tin zirconium titanium oxide (SnZrTi<sub>2</sub>O<sub>8</sub>) (#25); DFT (LDA); calculated energy gap 2.31 eV
In<sub>6</sub>AlAs<sub>4</sub>Sb<sub>3</sub> (#160); DFT (PBE); average volume per atom 31.6 Å³/atom
InGa5P6 (P3m1); GFN1-xTB (tight binding); min. optical phonon freq. at Γ (imag. as negative) 39.80 cm^-1
nickel (Ni) (#225); DFT (PBEsol); cell parameter a 3.462 Å; mass density 9.396 g/cm3; average nearest-neighbor distance 2.448 Å; vs observed: a = 3.524 Å (fcc), density 8.9 g/cm³ (fcc, 298 K)
HfPtS4 (P2/m); rVV10 (remark: doubtful); reciprocal of the direction-averaged inverse hole effective mass 0.651 m₀
InGa3P2As2 (Amm2); PET-OMat-S (machine-learned potential); average volume per atom 23.7 Å³/atom
AuAlO2 (R-3m); DFT (LDA) (remark: without LO-TO splitting); highest-frequency Γ mode without LO–TO splitting 718 cm^-1
SnSSe, sheet; DFT (r2SCAN); cell parameter a 3.757 Å; lattice constant b 6.491 Å; average nearest-neighbor distance 2.619 Å; height difference Δz between the highest and lowest atoms 3.196 Å